DFT results

Within r2SCAN+rVV10, an S atom (bonded to 2 C, and to Ta of the surface) of intact adsorbed thiophene on clean, distorted cubic TaN(100) surface (θ = 0.65 nm⁻²) (remark: the thin slab distorts; the surface is metastable, as it has a lower form) is found to have a shortest bond length S-C of 1.87 Å, a longest bond length S-C of 1.88 Å, a bond length S-Ta (to the surface) of 2.62 Å and a height above the adsorbate-free surface's top heavy atom of 1.8 Å.